HSE06 on r²SCAN geometries run on amorphous InGaZnO4, O atom (bonded to 1 In, 1 Ga and 3 Zn; 3.14 Å from the defect) at interstitial H (charge -1; as a hydroxyl; nearest metals Ga at 2.2 Å, Zn at 2.3 Å, Ga at 2.7 Å, Ga at 2.7 Å and In at 3.0 Å) (remark: such values missed their lab check; a learned potential made the glass; metals trap two of the electrons, and in HSE06 such forms are almost never as stable as charge +1) finished: ¹⁷O quadrupolar coupling constant C_Q = 2.47 MHz
r²SCAN run on a-In–Ga–Zn–O with cation ratio In:Ga:Zn = 4:1:1, O atom (bonded to 4 In; 2.77 Å from the defect) at an O vacancy holding one H (charge +1; as H on metal; the missing O was bonded to 4 In; nearest metals In at 2.0 Å, In at 2.1 Å, In at 2.2 Å, In at 2.8 Å and In at 3.7 Å) (remark: such values missed their lab check; a learned potential made the glass; the sign means little, as η is near 1) finished: ¹⁷O quadrupolar coupling constant C_Q = -2.94 MHz, asymmetry parameter η of the electric field gradient tensor = 0.94
HSE06 on r²SCAN geometries run on a-In–Ga–Zn–O with cation ratio In:Ga:Zn = 1:3:2, O atom (bonded to 1 In, 1 Ga and 2 Zn; 3.05 Å from the defect) at an O vacancy (charge +2; the missing O was bonded to 1 In, 1 Ga and 1 Zn; nearest metals Zn at 2.4 Å, In at 2.5 Å, Ga at 2.8 Å, Zn at 3.1 Å and Zn at 3.3 Å) (remark: such values missed their lab check; a learned potential made the glass) finished: ¹⁷O quadrupolar coupling constant C_Q = -2.07 MHz
HSE06 on r²SCAN geometries run on a-In–Ga–Zn–O with cation ratio In:Ga:Zn = 2:1:1, O atom (bonded to 3 In; 3.97 Å from the defect) at an O vacancy holding two H (charge +2; as one H on metal and a hydroxyl; the missing O was bonded to 1 In, 1 Ga and 2 Zn; nearest metals In at 1.8 Å, Zn at 2.0 Å, Zn at 2.2 Å, Ga at 2.4 Å and Zn at 3.6 Å) (remark: such values missed their lab check; a learned potential made the glass) finished: ¹⁷O quadrupolar coupling constant C_Q = 5.45 MHz
r²SCAN run on a-In–Ga–Zn–O with cation ratio In:Ga:Zn = 5:1:6, O atom (bonded to 2 In, 1 Ga and 1 Zn; 3.24 Å from the defect) at an O vacancy holding two H (charge 0; as two H on metals; the missing O was bonded to 2 In and 1 Ga; nearest metals Ga at 1.8 Å, In at 2.1 Å, Zn at 3.0 Å, In at 3.2 Å and Zn at 3.4 Å) (remark: such values missed their lab check; a learned potential made the glass; includes a lasting rearrangement of the glass) finished: ¹⁷O quadrupolar coupling constant C_Q = 3.67 MHz, asymmetry parameter η of the electric field gradient tensor = 0.45
HSE06 on r²SCAN geometries run on amorphous Ga2O3, O atom (bonded to 3 Ga; 3.04 Å from the defect) at an O vacancy (charge +2; the missing O was bonded to 4 Ga; nearest metals Ga at 1.9 Å, Ga at 2.1 Å, Ga at 2.4 Å, Ga at 2.6 Å and Ga at 3.1 Å) (remark: such values missed their lab check; a learned potential made the glass) finished: ¹⁷O quadrupolar coupling constant C_Q = 5.96 MHz
LAK on r²SCAN geometries run on a-In–Ga–Zn–O with cation ratio In:Ga:Zn = 3:1:1, O atom (bonded to 1 In and 2 Zn; 2.73 Å from the defect) at interstitial H (charge -1; as H on metal; nearest metals In at 1.9 Å, In at 2.0 Å, In at 2.7 Å, Zn at 2.9 Å and In at 3.2 Å) (remark: such values missed their lab check; a learned potential made the glass; usually not the lowest form at this charge; includes a lasting rearrangement of the glass) finished: ¹⁷O quadrupolar coupling constant C_Q = 5.35 MHz
r²SCAN run on amorphous In-Zn oxide (In:Zn = 1:3), O atom (bonded to 4 Zn; 2.03 Å from the defect) at interstitial H (charge -1; as a hydroxyl; nearest metals Zn at 2.3 Å, Zn at 2.5 Å, Zn at 2.6 Å, In at 2.7 Å and Zn at 3.0 Å) (remark: such values missed their lab check; a learned potential made the glass; it may ionize in a larger cell; metals trap two of the electrons, and in HSE06 such forms are almost never as stable as charge +1) finished: ¹⁷O quadrupolar coupling constant C_Q = -2.41 MHz, asymmetry parameter η of the electric field gradient tensor = 0.69
HSE06 on r²SCAN geometries run on a-In–Ga–Zn–O with cation ratio In:Ga:Zn = 2:1:2, O atom (bonded to 2 In and 2 Ga; 2.49 Å from the defect) at an O vacancy holding one H (charge +1; as H on metal; the missing O was bonded to 1 In and 2 Ga; nearest metals Ga at 2.1 Å, Ga at 2.4 Å, In at 2.7 Å, Zn at 3.2 Å and Zn at 3.2 Å) (remark: such values missed their lab check; a learned potential made the glass) finished: ¹⁷O quadrupolar coupling constant C_Q = 4.14 MHz
LAK on r²SCAN geometries run on amorphous In-Ga-Zn oxide (In:Ga:Zn = 10:1:1), O atom (bonded to 3 In and 1 Zn at 2.04 to 2.41 Å), defect-free, quenched sample 3 (remark: such values missed their lab check; a learned potential made the glass) finished: ¹⁷O quadrupolar coupling constant C_Q = -1.39 MHz
LAK on r²SCAN geometries run on a-In–Ga–Zn–O with cation ratio In:Ga:Zn = 4:2:3, O atom (bonded to 3 In; 3.62 Å from the defect) at interstitial H (charge -1; as H on metal; nearest metals In at 1.7 Å, In at 2.4 Å, In at 3.1 Å, Zn at 3.3 Å and Zn at 3.6 Å) (remark: such values missed their lab check; a learned potential made the glass; usually not the lowest form at this charge) finished: ¹⁷O quadrupolar coupling constant C_Q = 5.78 MHz
LAK on r²SCAN geometries run on a-InGaO (In:Ga = 1:1), O atom (neighbours In at 2.10 Å (which has 5 O), In at 2.22 Å (6 O), In at 2.30 Å (5 O), In at 2.35 Å (6 O); 2.99 Å from the defect) at an O vacancy holding one H (charge +1; as H on metal; the missing O was bonded to 2 In and 1 Ga; nearest metals In at 1.8 Å, In at 2.0 Å, Ga at 2.8 Å, In at 3.6 Å and Ga at 3.7 Å) (remark: such values missed their lab check; a learned potential made the glass; includes a lasting rearrangement of the glass) finished: ¹⁷O quadrupolar coupling constant C_Q = 1.61 MHz, asymmetry parameter η of the electric field gradient tensor = 0.76
HSE06 on r²SCAN geometries run on a-In–Ga–Zn–O with cation ratio In:Ga:Zn = 2:1:3, O atom (bonded to 1 In, 1 Ga and 2 Zn; 3.76 Å from the defect) at interstitial H (charge -1; as a hydroxyl; nearest metals Zn at 2.4 Å, Zn at 2.6 Å, In at 2.7 Å, In at 2.7 Å and Zn at 2.8 Å) (remark: such values missed their lab check; a learned potential made the glass; it may ionize in a larger cell; metals trap two of the electrons, and in HSE06 such forms are almost never as stable as charge +1; includes a lasting rearrangement of the glass) finished: ¹⁷O quadrupolar coupling constant C_Q = -2.63 MHz
r²SCAN run on amorphous In-Zn oxide (In:Zn = 2:1), O atom (bonded to 4 In; 3.44 Å from the defect) at an O vacancy holding one H (charge +1; as H on metal; the missing O was bonded to 3 In; nearest metals In at 1.8 Å, In at 2.1 Å, In at 3.5 Å, In at 3.6 Å and In at 3.6 Å) (remark: such values missed their lab check; a learned potential made the glass; includes a lasting rearrangement of the glass) finished: ¹⁷O quadrupolar coupling constant C_Q = -2.36 MHz, asymmetry parameter η of the electric field gradient tensor = 0.72
r²SCAN run on amorphous In-Ga-Zn oxide (In:Ga:Zn = 2:2:1), O atom (bonded to 4 In at 2.06 to 2.34 Å), defect-free, quenched sample 4 (remark: such values missed their lab check; a learned potential made the glass) finished: ¹⁷O quadrupolar coupling constant C_Q = -2.26 MHz, asymmetry parameter η of the electric field gradient tensor = 0.44
r²SCAN with semicore states run on a-In–Ga–Zn–O with cation ratio In:Ga:Zn = 3:2:1, O atom (bonded to 2 In and 2 Ga at 1.98 to 2.19 Å), defect-free, quenched sample 1 (remark: such values missed their lab check; a learned potential made the glass) finished: ¹⁷O quadrupolar coupling constant C_Q = 3.24 MHz
r²SCAN run on a-In–Ga–Zn–O with cation ratio In:Ga:Zn = 1:1:2, O atom (bonded to 1 In and 2 Ga; 2.85 Å from the defect) at interstitial H (charge +1; as a hydroxyl; nearest metals Ga at 2.3 Å, Zn at 2.4 Å, Ga at 2.7 Å, Zn at 2.9 Å and Ga at 3.6 Å) (remark: such values missed their lab check; a learned potential made the glass) finished: ¹⁷O quadrupolar coupling constant C_Q = 5.96 MHz, asymmetry parameter η of the electric field gradient tensor = 0.17
r²SCAN with semicore states run on a-InGaO (In:Ga = 1:5), O atom (bonded to 1 In and 2 Ga at 1.82 to 2.20 Å), defect-free, quenched sample 2 (remark: such values missed their lab check; a learned potential made the glass) finished: ¹⁷O quadrupolar coupling constant C_Q = 6.34 MHz
r²SCAN run on a-In–Ga–Zn–O with cation ratio In:Ga:Zn = 1:1:4, O atom (bonded to 1 Ga and 3 Zn at 1.92 to 2.24 Å), defect-free, quenched sample 1 (remark: such values missed their lab check; a learned potential made the glass) finished: ¹⁷O quadrupolar coupling constant C_Q = 1.69 MHz, asymmetry parameter η of the electric field gradient tensor = 0.56